{"compound": "amorphous mixed oxide of indium, gallium and zinc in the atomic proportions 4:1:1", "system": "Zn atom (neighbours O at 1.87, 1.91 and 1.93 Å; nearest metal In at 3.05 Å; 1.96 Å from the defect) at an O vacancy with one H 4.2 Å away (charge 0; as H on metal; the missing O was bonded to 1 In and 2 Ga; the metals nearest to the vacant site are In at 1.9 Å, Zn at 2.0 Å, In at 2.4 Å, In at 2.5 Å and Ga at 3.4 Å)", "method": "HSE06 on r2SCAN geometries", "remark": "not checked against measurements; a learned potential made the glass; the structure isn't a minimum in HSE06; the isotropic part lacks core polarization; this form is never the stable one in HSE06", "⁶⁷Zn Fermi contact coupling constant [MHz]": 11.4, "principal value of A(⁶⁷Zn) with the smallest magnitude [MHz]": 5.1, "⁶⁷Zn hyperfine tensor eigenvalue of second-largest magnitude [MHz]": 7.1, "principal ⁶⁷Zn hyperfine coupling constant of largest magnitude [MHz]": 21.9}
{"compound": "diffusion of the interstitial N along the coincidence interface of RuAl(110) with Si-terminated 3C-SiC(111)", "system": "matched at 13:20 surface cells, rotated by 16.1°, SiC strained by 0.8% and -1.3%", "method": "r2SCAN", "remark": "this method missed its lab check; an idealized interface", "migration barrier Em, [001] direction [eV]": 2.45, "migration barrier Em, [11̄0] direction [eV]": 2.45, "migration barrier along the easiest direction, referenced to bulk [eV]": 0.48, "migration barrier in the easiest direction minus the bulk's, plus the segregation energy [eV]": -0.91}
{"compound": "amorphous mixed oxide of indium, gallium and zinc in the atomic proportions 3:1:1", "system": "O atom (bonded to 4 In; 2.98 Å from the defect) at interstitial H (charge -1; as a hydroxyl; nearest metals Zn at 2.5 Å, In at 2.6 Å, In at 2.6 Å, Ga at 2.6 Å and In at 2.9 Å)", "method": "HSE06 on r2SCAN geometries", "remark": "such values missed their lab check; a learned potential made the glass; metals trap two of the electrons, and in HSE06 such forms are almost never as stable as charge +1; includes a lasting rearrangement of the glass", "NQCC C_Q for ¹⁷O [MHz]": 2.07}
{"compound": "cubic BAs", "system": "boron-site scandium, charge 0, atom: B with 4 As at 2.04 to 2.11 Å and 1 Sc at 2.67 Å, 2.7 Å from the defect", "method": "PBEsol ΔSCF on r2SCAN geometries", "remark": "such values missed their lab check, which had only other elements; one k-point can split like atoms by about 0.3 eV", "B 1s core-level shift (CLS) referenced to the ideal bulk crystal [eV]": 0.21}
{"compound": "a-InGaO (In:Ga = 1:5)", "system": "Ga atom (with a share of the trapped electrons; neighbours O at 1.88, 1.96, 2.02 and 2.06 Å; nearest metal Ga at 2.63 Å; 1.71 Å from the defect) at an O vacancy (charge 0; the missing O was bonded to 3 Ga; nearest metals Ga at 1.5 Å, Ga at 1.7 Å, Ga at 1.9 Å, Ga at 3.6 Å and Ga at 3.6 Å)", "method": "r2SCAN ΔSCF", "remark": "not checked against measurements; a learned potential made the glass", "Ga 2p BE shift vs. mean Ga BE of the defect-free film [eV]": -0.43}
{"compound": "bare Mo(110) surface", "system": "band of the bend of OH bonded to three Mo (the lower in wavenumber of 2 such; one mode per cell) at the reacting site before the step OH* → O* + H* (earlier: OH is adsorbed alone), slab model with a cell area of 1.1 nm²", "method": "rev-vdW-DF2", "remark": "not checked against measurements", "IR intensity per cell with the field normal to the surface [km/mol]": 0.9}
{"compound": "clean Au(111) surface after uptake of 6.9 F atoms/nm²", "system": "removal of one surface atom as AuF3(g), in-plane supercell area: 0.87 nm2", "method": "RPBE//r2SCAN+rVV10", "remark": "not checked against measurements; a rebuilt layer, which a real surface needn't reach; an upper bound", "removal energy of the most easily removed site found, with surface species providing any ligands [eV]": 1.67}
{"compound": "cubic-derived (Fm-3m) ZrO₂ (111) film with 5 layers of metal ions and vacuum on both sides", "system": "with +3% biaxial strain applied, bare faces, no symmetry breaking allowed", "method": "r2SCAN+rVV10", "remark": "not checked against measurements; keeps its phase only while its symmetry is held", "mean QTAIM charge of the cations in cation plane 1 from the surface (top and bottom averaged) [e]": 2.68, "mean QTAIM charge of the cations in cation plane 2 from the surface (top and bottom averaged) [e]": 2.71, "mean QTAIM charge of the cations in cation plane 3 from the surface (top and bottom averaged) [e]": 2.72}
{"compound": "the reaction SiHCl3* → SiCl3* + H* on Si-terminated C54-TiSi2(111) precovered with 3.7 N(CH3)2 per nm²", "system": "1.36 nm² cell", "method": "optB88-vdW//rev-vdW-DF2", "remark": "the same calculation in rev-vdW-DF2 missed its lab check on clean surfaces' barriers; the barrier may be too high, as the path starts above the reactants' lowest state; the layer rearranges into a higher form than its reference, and a lower one may exist; DFT didn't follow the whole path; the clean surface's value is doubtful", "change in transition-state energy from the clean surface, with both energies relative to the gas [eV]": 0.93}
{"compound": "bare Al(111) surface", "system": "reaction TiCl3* → TiCl2* + Cl* (further dissociation; following TiCl4 → TiCl3* + Cl*; the grafted Ti is bonded to three Al of the surface), 1.10 nm² simulation cell", "method": "r2SCAN+rVV10", "remark": "not checked against measurements", "reaction energy (negative = exothermic) [eV]": 0.47}
{"compound": "MgO", "space_group": "Fm-3m", "system": "Ga on Mg's site next to interstitial H, in its lowest form at each charge", "method": "HSE06", "remark": "not checked against measurements", "ΔEf (q = 0) at a hydrostatic volume change ΔV/V0 = -1.5% [meV]": 184, "ΔEf (q = 0) at a hydrostatic volume change ΔV/V0 = +1.5% [meV]": -184, "formation energy shift for q = 0 under -2% in-plane biaxial strain on (001), energetically preferred orientation [meV]": 231, "change in defect formation energy at -1% strain under uniaxial stress along [110] for charge state 0, most favorable orientation [meV]": 50, "change in defect formation energy at +1% strain under uniaxial stress along [110] for charge state 0, most favorable orientation [meV]": -109}
{"compound": "Nb₄N₃", "space_group": "#139", "system": "Sn impurity, chemical potentials bounded by the elemental phases or spontaneous vacancy formation, competing compounds not considered", "method": "r2SCAN", "remark": "not checked against measurements", "activation energy for interstitial diffusion at equilibrium under Nb-rich conditions, referenced to the most stable site [eV]": 6.26, "activation energy for interstitial diffusion at equilibrium under N-rich conditions, referenced to the most stable site [eV]": 7.88}
{"compound": "interstitial O near the SiO₂/(001) Si interface stretched biaxially by 1.5%", "system": "interface 2, 5.1 Å into a-SiO₂, charge 0: bonded to 1 O + 1 Si, charge -2: bonded to 2 Si", "method": "HSE06", "remark": "one site in one model; the defect moves or rebonds away from this site; not converged with the cell's size; its depth differs with its charge; this method missed its lab check", "Et − Ev (-1/-2), Si [eV]": 0.81, "Ec − E(-1/-2), Si [eV]": 0.06, "trap energy ET − EV for the -1/-2 transition, with respect to the a-SiO₂ valence band [eV]": 4.76, "EC − Et (-1/-2, a-SiO₂) [eV]": 2.72}
{"compound": "HfZrO₄", "space_group": "#7", "system": "hafnium-site strontium adjacent to hafnium-site tungsten, polar orthorhombic phase, Hf and Zr in alternate (001) planes, charge -2, spin 1, about C1 symmetry, nucleus: O with 1 W at 2.07 Å, 1 Hf at 2.13 Å and 1 Zr at 2.15 Å, 2.07 Å from the atom with the most spin", "method": "DD-PBE0 on HSE06 geometries", "remark": "the sign means little, as η is near 1", "CQ(¹⁷O) [MHz]": 2.66}
{"compound": "HI* dissociation into H* and I* on CH₂CHCH₂-covered Rh(111) (CH₂CHCH₂ coverage 3.0 nm⁻²)", "system": "periodic surface cell of 1.01 square nanometres", "method": "harmonic transition-state theory on r2SCAN+rVV10//rev-vdW-DF2", "remark": "the same calculation in rev-vdW-DF2 missed its lab check on clean surfaces' barriers; the saddle is mainly another motion than the bond's breaking; the slab's lower magnetic state isn't used", "log10 of the backward rate constant in site⁻¹ s⁻¹ at 300 °C and unit coverages": -7.7}
{"compound": "a-InZnO (In:Zn = 1:2)", "system": "O atom (bonded to 2 In and 2 Zn; 3.35 Å from the defect) at an O vacancy (charge 0; the missing O was bonded to 2 In and 2 Zn; nearest metals Zn at 2.1 Å, Zn at 2.2 Å, In at 2.3 Å, In at 2.6 Å and Zn at 3.3 Å)", "method": "r2SCAN", "remark": "not checked against measurements; a learned potential made the glass; with the core hole its sign may differ", "O 1s XPS binding energy shift (initial-state approximation) referenced to the mean of all O sites in the defect-free film [eV]": 0.13, "defect-induced initial-state shift in the O 1s binding energy of the same atom [eV]": 0.00}